1. Ta_Co at the Σ11 (113)[11̄0] symmetric tilt grain boundary in CaF2-type CoSi₂, most stable site, solute coverage of 1 atom per 0.94 nm²: r2SCAN distance from the Ta solute to the nearest Si atom 2.53 Å, distance from the Ta solute to the nearest Co atom 2.70 Å, QTAIM charge of the Ta solute 0.91 e, Voronoi cell volume of the Ta solute 15.0 Å³